[PBE+D3(BJ)] Mo4Se5Te3 [P3m1], S substituting for Se (site 2 of 5), 1 in 15: ΔE_sub = -0.44 eV
[PBE] Ag2Mg2CO [R3m], N substituting for C, under -0.8% of biaxial strain in the (0001) plane (on the ordered crystal's own axes), 1 in 4 (remark: doubtful: it includes the strain energy of another functional's geometry): ΔE_sub = -2.81 eV
[LDA] TaRu2Al [P4/mmm], Ir substituting for Ru, 1 in 16 (remark: doubtful: it includes the strain energy of another functional's geometry): ΔE_sub = -0.04 eV
[PBE] ordered Ta0.75Nb0.25 [Fm-3m], W on the Ta site (next to 4 Nb and 4 Ta), sublattice concentration 1/24 (remark: doubtful: it includes the strain energy of another functional's geometry): ΔE_sub = -0.13 eV
[PET-MAD-S 1.6 (machine-learned potential)] γ-CuCl, Te on the Cl site, sublattice concentration 1/16: ΔE_sub = 1.27 eV
[r2SCAN] Si2CGe [Pmm2], B on the Si site (next to 2 Ge and 2 Si), sublattice concentration 1/16: ΔE_sub = -0.68 eV
[PBE+D3(BJ)] 4H-SiC [P63mc], P substituting for C (site 1 of 2), 1 in 16 (remark: doubtful: it includes the strain energy of another functional's geometry): ΔE_sub = 2.73 eV
[LDA] TiAl2 [I41/amd], Fe substituting for Al (next to 6 Al and 6 Ti), 1 in 16: ΔE_sub = 0.52 eV
[PBEsol] ReMoO6 [P4mm], Nb on the Mo site, sublattice concentration 1/4 (remark: doubtful): ΔE_sub = -1.55 eV
[PET-OMAD-S (machine-learned potential)] SnSi5Ge5C [Pm], Al on the Si site (site 1 of 5), sublattice concentration 1/10: ΔE_sub = -0.92 eV
[PET-OMAD-S (machine-learned potential)] ordered Ge0.5Si0.5C [R3m], In on the Si site, sublattice concentration 1/7: ΔE_sub = 2.09 eV
[PET-OMat-S (machine-learned potential)] cubic Laves phase HfW2, Zr on the Hf site, sublattice concentration 1/8: ΔE_sub = 0.04 eV
[rev-vdW-DF2] ordered NbW0.5Mo0.5Se4 [Pmm2], Cl on the Se site (site 2 of 4), sublattice concentration 1/16: ΔE_sub = -1.18 eV
[r2SCAN] TiSn2S6 [P-3m1], Zr on the Sn site, sublattice concentration 1/8 (remark: doubtful: it includes the strain energy of another functional's geometry): ΔE_sub = -3.20 eV
[WC] chalcopyrite CuInSe2 [I-42d], Cd substituting for In, 1 in 8 (remark: doubtful: it includes the strain energy of another functional's geometry): ΔE_sub = 0.31 eV
[r2SCAN] TaIrO4 [Pmn2_1], Ti on the Ta site, sublattice concentration 1/4: ΔE_sub = -1.56 eV
[SevenNet-l3i5 (machine-learned potential)] B1 ZrN, B on the N site, sublattice concentration 1/27: ΔE_sub = 1.62 eV
[r²SCAN+rVV10] inverse spinel MgGa2O4 [Imma], Sn on the Ga site (4-fold site), sublattice concentration 1/16: ΔE_sub = 2.78 eV
[PBE] Ru [Fm-3m], Co substituting for Ru, 1 in 27: ΔE_sub = 0.29 eV
[PET-OMat-S+D3(BJ) (machine-learned potential)] zinc-blende CdSe, Ag on the Cd site, sublattice concentration 1/16: ΔE_sub = 1.46 eV
[LDA] Mo3ReS8 [Pmm2], Cl on the S site (site 4 of 4), sublattice concentration 1/16 (remark: doubtful: it includes the strain energy of another functional's geometry): ΔE_sub = 0.89 eV
[RPBE] ordered Sn0.2Si0.8C [P3m1], Ga on the Sn site, sublattice concentration 1/4 (remark: doubtful: it includes the strain energy of another functional's geometry): ΔE_sub = -1.34 eV
[PBE] ordered Sn0.25Si0.25Ge0.5 [R3m], Al on the Sn site, biaxial ε_∥ = +3% in (0001) ({111} in cubic indices), 1/7 substitution (remark: doubtful): ΔE_sub = 0.20 eV
[r²SCAN+SOC] W3GeSi5 [Fmm2], Mo on the W site (next to 1 Ge and 9 Si), sublattice concentration 1/9 (remark: doubtful: it includes the strain energy of another functional's geometry): ΔE_sub = -0.58 eV